At the HSE06 level, W on Hf's site in monoclinic HfO2 (space group P21/c) (net spin 2 μB at charge -2 and 1 μB at charge -3, in a metastable form at charge -2) (remark: one charge is never the lowest (negative U); the same atoms are lower as another defect; one vibration describes it poorly; from an extrapolated curve; such values missed their lab check) shows a Huang–Rhys factor for lattice relaxation after the charge-state change -2 → -3, evaluated in charge state -3 of 81. According to r2SCAN-D4//ωB97X-D3(BJ), the gas-phase dissociative electron attachment e⁻ + GeH3(OSiMe3) → GeH2(OSiMe3) + H⁻ (remark: not checked against measurements) has a thermochemical onset at 0 K of 2.71 eV.